DFT results

Nb2N (#162), Ru solute, rich limits set by the pure elements or spontaneous vacancies, ignoring other compounds; DFT-r2SCAN (remark: this method missed its lab check; this route is in doubt); equilibrium Ea for Nb-vacancy-assisted diffusion from the ground-state site, Nb-rich: 5.30 eV; equilibrium Ea for Nb-vacancy-assisted diffusion from the ground-state site, N-rich: 3.72 eV